Calculated properties

CaB₂S₄ (space group #87)
functional: RPA@r²SCAN
ΔHf: -1.11 eV per atom

MnNi₅Cu₂ (space group #139)
functional: PET-OMat-S (machine-learned potential)
ΔHf: -0.04 eV per atom

Ge₂SeTe (space group #160), R3m order with 55% unlike pairs
functional: MACE-MPA-0 (machine-learned potential)
remark: doubtful: it includes the strain energy of another functional's geometry
ΔHf: -0.13 eV per atom

AuCu₂Hg (space group #119)
functional: LDA
remark: doubtful: it includes the strain energy of another functional's geometry
ΔHf: 0.04 eV per atom

RhCo₆Al (space group #187)
functional: HSE06
remark: doubtful: it includes the strain energy of another functional's geometry
ΔHf: -0.13 eV per atom

ZrTa₂Ti₃Sn₃ (space group #38)
functional: r²SCAN
ΔHf: -0.22 eV per atom

Hg2Cd2S2TeSe (space group P1)
functional: r²SCAN
ΔHf: -0.43 eV per atom

C4H8N10S8 (space group P-1)
functional: LDA
remark: doubtful: it includes the strain energy of another functional's geometry
ΔHf: -0.02 eV per atom

Sr2SH2 (space group P-3m1)
functional: r²SCAN
ΔHf: -1.36 eV per atom

MgSnSe2 (space group P4/mmm)
functional: r²SCAN
ΔHf: -0.84 eV per atom

Cu₂ZrO₃ (space group #11)
functional: LDA
remark: doubtful: it includes the strain energy of another functional's geometry
ΔHf: -2.00 eV per atom

Sn₂Ta₂Se₇Te (space group #6)
functional: HSE06+D3(BJ)
remark: doubtful: it includes the strain energy of another functional's geometry
ΔHf: -0.53 eV per atom

In₆TeSe₂S₃ (space group #156)
functional: MACE-MPA-0+D3(BJ) (machine-learned potential)
ΔHf: -0.49 eV per atom

LaMnSiN (space group #129)
functional: r²SCAN
remark: doubtful
ΔHf: -1.01 eV per atom

AlSH (space group #187)
functional: WC
ΔHf: -0.23 eV per atom

Si4SO7 (space group R3)
functional: PBEsol
ΔHf: -1.93 eV per atom

BeZn₃S₂Se₂ (space group #160)
functional: PBEsol
ΔHf: -0.76 eV per atom

AlBrI₂ (space group #2)
functional: r²SCAN+D3(BJ)
ΔHf: -1.15 eV per atom

InAlS₂ (space group #166)
functional: WC
remark: doubtful: it includes the strain energy of another functional's geometry
ΔHf: -0.79 eV per atom

Li₂Al₂SeS₃ (space group #38), P1 order with 50% unlike pairs
functional: r²SCAN
ΔHf: -1.30 eV per atom

CaRhCoP₂ (space group #119)
functional: PBEsol
ΔHf: -0.96 eV per atom

SnPtS₄ (space group #115)
functional: mBEEF
remark: doubtful: it includes the strain energy of another functional's geometry
ΔHf: -0.43 eV per atom

Cu₂PbAs₂ (space group #122)
functional: r²SCAN
ΔHf: 0.17 eV per atom

Co₂TaAl (space group #123)
functional: LDA
remark: doubtful: it includes the strain energy of another functional's geometry
ΔHf: -0.45 eV per atom